Calculated properties

compound  space group  case  functional  d(C–O) at the defect [Å]  mean separation of the defect's silicon atom from 3 neighbouring oxygen atoms [Å]  net spin magnetic moment [μ_B]
HfO2  Pca21  C on O's site next to Si on Hf's site, charge +1, at a 4-fold site of O, C1 symmetry  r²SCAN  1.439  1.664  1